Calculated properties

hydroxylated monoclinic HfO2(001), with 7.6 bridging OH per nm², surface Hf atom (bonded to 6 O, and to F of the adsorbate; 1.1 Å below the adsorbate-free surface's top heavy atom) beside intact adsorbed MoF6, coverage 0.95 per nm² by HSE06 ΔSCF on r2SCAN+rVV10 geometries (remark: its lab check passed, but had no case like this; at best metastable, as a reacted form is lower; less sure for a transition metal in a compound) => Hf 4f7/2 BE shift from the substrate signal 0.51 eV